First-principles data

We ran DFT-r2SCAN on Zr substituting for Ti in Ti3Ni4 [R-3] (1 in 12) and found that its density of states within about 0.4 eV of the Fermi energy is 0.759 states/eV per atom. We ran DFT-PBEsol on Zn substituting for Ni (6-fold site) in CaCu5-type LaNi5 [P6/mmm] (6.67% Zn) (remark: doubtful: the average over energy may be far from the value at the Fermi level itself, and can even change the other way) and found that its density of states within about 0.4 eV of the Fermi energy is 1.065 states/eV per atom. When a neutral Al antisite on the Zr site (15-fold site) in AlSZr3 [Cmcm] (30-atom cell) is calculated with DFT-r2SCAN, the density of states within about 0.4 eV of the Fermi energy is 0.595 states/eV per atom. When Ge-site In in Ge3Hf5 [P6_3/mcm] (1 in 12) is calculated with DFT-r2SCAN, the density of states within about 0.4 eV of the Fermi energy is 0.461 states/eV per atom. We ran DFT-r2SCAN on AlCo4Ti3 [Fmmm] and found that its density of states within about 0.4 eV of the Fermi energy is 0.418 states/eV per atom, its spin polarisation in the vicinity of the Fermi level is 86.08 % and its maximum site-projected spin moment is 1.202 μ_B. When the neutral Cu interstitial in C2Ge5Si9 [Pmm2] (32-atom cell) is calculated with HSE12s, the density of states within about 0.4 eV of the Fermi energy is 0.107 states/eV per atom. When Al7Rh8Sb [Fd-3m] (far pair) is calculated with vdW-DF3-opt1, the density of states within about 0.4 eV of the Fermi energy is 0.546 states/eV per atom. We ran DFT-HSE06 on Rh substituting for Co (site 1 of 2) in Sc4FeCo3 [I4/mmm] (1 in 12) and found that its density of states within about 0.4 eV of the Fermi energy is 0.300 states/eV per atom. When Se substituting for O (next to 2 Ir) in Y2Ir2O7 [Fd-3m] (1 in 28) is calculated with DFT-r2SCAN, the density of states within about 0.4 eV of the Fermi energy is 0.441 states/eV per atom. When RuNiCu4 [P4/mmm] is calculated with DFT-r2SCAN, the density of states within about 0.4 eV of the Fermi energy is 0.746 states/eV per atom. We ran AM05 on ZrRu2Si2 [I4/mmm] and found that its density of states within about 0.4 eV of the Fermi energy is 0.451 states/eV per atom. When Mg3Sc4 [Fmmm] is calculated with DFT-r2SCAN, the density of states within about 0.4 eV of the Fermi energy is 1.087 states/eV per atom.